Computed values

* WMo₂ReS₈ [Imm2], +1.6% equibiaxial strain in (010): PBE+D3(BJ) unit cell dimension a 3.191 angstrom, b 23.94 angstrom, cell length c 5.532 angstrom, mass density 6.432 g/cm³, average distance from each atom to its closest neighbor 2.402 angstrom, shortest Mo nearest-neighbour distance 2.409 angstrom
* MnFe₂Pt₄Ni₅ [Pmmm], +2% [100] uniaxial strain: GGA-PBEsol unit cell dimension a 3.713 angstrom, b 3.679 angstrom, cell length c 10.98 angstrom, mass density 13.72 g/cm³, average distance from each atom to its closest neighbor 2.558 angstrom, shortest Mn nearest-neighbour distance 2.585 angstrom
* BaAlGaO₃F₂ [P-62c]: GGA-PBEsol unit cell dimension a 5.407 angstrom, cell length c 8.206 angstrom, mass density 5.115 g/cm³, average distance from each atom to its closest neighbor 1.941 angstrom
* HfTi3NbN5 [I4mm]: r²SCAN unit cell dimension a 3.071 angstrom, cell length c 21.76 angstrom, mass density 7.847 g/cm³, average distance from each atom to its closest neighbor 2.124 angstrom